Calculated properties

With HSE06+rVV10 on r²SCAN+rVV10 geometries, we obtain for one Mn atom on free-standing pristine monolayer 1H-MoSe2 (remark: the same calculation in r2SCAN+rVV10 missed its lab check) an adsorption energy at the most stable site, relative to the isolated atom (positive = bound) of 0.68 eV and a transition-state energy for penetration relative to the free atom of 0.85 eV.
With rev-vdW-DF2 on r²SCAN+rVV10 geometries, we obtain for one Nb atom on free-standing monolayer 1H-MoS2 with a vacancy of one Mo and three of its S neighbours (cut from the upper face) (remark: the same calculation in r2SCAN+rVV10 missed its lab check) an adsorption energy at the most stable site, relative to the isolated atom (positive = bound) of 9.07 eV, a transition-state energy for penetration relative to the free atom of -7.20 eV, a most favourable site energy, adatom on the perfect sheet taken as zero of -6.10 eV and a transition-state energy of through-layer migration, adatom on the pristine layer as reference of -4.23 eV.
With r²SCAN+rVV10, we obtain for one Pd atom on a free-standing h-BN sheet, one layer thick, with a 21.8° grain boundary built from 5-7 dislocation cores with B-B bonds (remark: this method missed its lab check) an adsorption energy at the most stable site, relative to the isolated atom (positive = bound) of 1.98 eV, a transition-state energy for penetration relative to the free atom of 1.78 eV, a relative energy of the deepest site (zero: Pd atom in its bulk) of 2.46 eV, a transition-state energy for passing through the sheet, relative to bulk Pd of 6.22 eV, a most favourable site energy, adatom on the perfect sheet taken as zero of -0.68 eV and a transition-state energy of through-layer migration, adatom on the pristine layer as reference of 3.07 eV.
With r²SCAN+rVV10, we obtain for isolated In atom on defective free-standing ML InSe (one V_Se, upper face) (remark: this method missed its lab check) an adsorption energy at the most stable site, relative to the isolated atom (positive = bound) of 1.99 eV, a transition-state energy for penetration relative to the free atom of -0.36 eV, a relative energy of the deepest site (zero: In atom in its bulk) of 0.66 eV, a transition-state energy for passing through the sheet, relative to bulk In of 2.28 eV, a most favourable site energy, adatom on the perfect sheet taken as zero of -0.88 eV and a transition-state energy of through-layer migration, adatom on the pristine layer as reference of 0.74 eV.
Calculations on isolated Ca atom on a suspended pristine 1H-WSe2 monolayer with HSE06+rVV10 on r²SCAN+rVV10 geometries (remark: the same calculation in r2SCAN+rVV10 missed its lab check) yield an adsorption energy at the most stable site, relative to the isolated atom (positive = bound) of 0.75 eV and a transition-state energy for penetration relative to the free atom of 3.62 eV.
With RPBE on rescaled r²SCAN geometries, we obtain for the Ti_Cu-H_i pair in copper (space group Fm-3m) (separated by 1.87 Å, 3 host atoms adjacent to both, 3 Cu around H, 108-site supercell) (remark: not checked against measurements) a pair binding energy (positive when binding is favorable) of 0.032 eV.
With r²SCAN+rVV10 on rev-vdW-DF2 geometries, we obtain for 1H-TaS2 monolayer, free-standing, with one top-side S point vacancy and one Pt atom (remark: this method missed its lab check; noisy, as this method makes the sheet falsely magnetic) an adsorption energy at the most stable site, relative to the isolated atom (positive = bound) of 6.17 eV, a transition-state energy for penetration relative to the free atom of -3.10 eV, a most favourable site energy, adatom on the perfect sheet taken as zero of -2.43 eV and a transition-state energy of through-layer migration, adatom on the pristine layer as reference of 0.64 eV.
With HSE06+rVV10 on r²SCAN+rVV10 geometries, we obtain for one Cr atom on free-standing monolayer h-BN with a 21.8° tilt boundary of pentagons and heptagons, with B-B bonds (remark: the same calculation in r2SCAN+rVV10 missed its lab check) an adsorption energy at the most stable site, relative to the isolated atom (positive = bound) of 0.54 eV, a transition-state energy for penetration relative to the free atom of 2.92 eV, a most favourable site energy, adatom on the perfect sheet taken as zero of -0.35 eV and a transition-state energy of through-layer migration, adatom on the pristine layer as reference of 3.10 eV.
With RPBE on r²SCAN+rVV10 geometries, we obtain for one Mo adatom on free-standing monolayer 1H-MoS2 with two S vacancies, one per face at the closest possible separation, under 4% biaxial tensile strain (remark: the same calculation in r2SCAN+rVV10 missed its lab check) an adsorption energy at the most stable site, relative to the isolated atom (positive = bound) of 4.13 eV, a transition-state energy for penetration relative to the free atom of -2.64 eV, a most favourable site energy, adatom on the perfect sheet taken as zero of -3.03 eV and a transition-state energy of through-layer migration, adatom on the pristine layer as reference of -1.54 eV.
Calculations on one hafnium atom on free-standing graphene with a single carbon vacancy whose 3 rim atoms are replaced by nitrogen with HSE06+rVV10 on r²SCAN+rVV10 geometries (remark: the same calculation in r2SCAN+rVV10 missed its lab check) yield an adsorption energy at the most stable site, relative to the isolated atom (positive = bound) of 6.55 eV, a transition-state energy for penetration relative to the free atom of -4.42 eV, a most favourable site energy, adatom on the perfect sheet taken as zero of -4.92 eV and a transition-state energy of through-layer migration, adatom on the pristine layer as reference of -2.80 eV.
With rev-vdW-DF2 on r²SCAN+rVV10 geometries, we obtain for one indium atom on an unsupported 1H-MoS2 monolayer with two neighbouring sulfur vacancies on the upper side (remark: the same calculation in r2SCAN+rVV10 missed its lab check) an adsorption energy at the most stable site, relative to the isolated atom (positive = bound) of 2.48 eV, a transition-state energy for penetration relative to the free atom of 2.47 eV, a most favourable site energy, adatom on the perfect sheet taken as zero of -1.21 eV and a transition-state energy of through-layer migration, adatom on the pristine layer as reference of 3.74 eV.
With rev-vdW-DF2 on r²SCAN+rVV10 geometries, we obtain for one Na atom on a free-standing 1H-WSe2 monolayer with a top-bottom Se vacancy pair at the closest possible separation (remark: the same calculation in r2SCAN+rVV10 missed its lab check) an adsorption energy at the most stable site, relative to the isolated atom (positive = bound) of 1.67 eV, a transition-state energy for penetration relative to the free atom of 3.35 eV, a most favourable site energy, adatom on the perfect sheet taken as zero of -1.15 eV and a transition-state energy of through-layer migration, adatom on the pristine layer as reference of 3.87 eV.